Formula	Space group	Functional	Density [g/cm³]	Mean distance to the nearest neighbour [Å]	Lattice constant a [Å]	Lattice constant c [Å]	Mean distance from the Cu site to its 12 nearest neighbours [Å]
W2RuCu	No. 123	r2SCAN	15.51	2.704	3.824	3.897	2.721